Simulation summary

LaScGe(11-21) in P-62m, No. 189 was studied in r2SCAN, where its surface energy σ equals 1.1 J/m^2.
CsHf16Si16Sb8Te8 in C2/m was studied in r2SCAN+rVV10, where its calculated density equals 7.80 g cm⁻³, its E_coh equals 5.34 eV per atom and its N(EF) equals 0.237 per eV per atom.
BiPtTe in P21/m was studied in r2SCAN+D4, where its mean atomic volume equals 26 Å³ per atom.
The (211) surface of SrCaOBrCl in C2/m was studied in r2SCAN, where its surface energy σ equals 0.4 J/m^2.
RhIn2(100) in P4/mmm, No. 123 (sites: 2) was studied in the study of adsorption in the RPA (on RPBE's orbitals and structures), where its ΔE_RPA(top − best non-top site) for CO equals -0.38 eV.
Within r2SCAN+rVV10, CsTbBr4 in P-1, No. 2 is found to have an electron effective mass of 1.67 m₀.
Within HSE06, copper molybdate in Cmcm, No. 63 is found to have a computed band gap of 3.3 eV.
Within HSE06, Ca17AuMo5ReO36 in P1, No. 1 is found to have a computed band gap of 2.2 eV.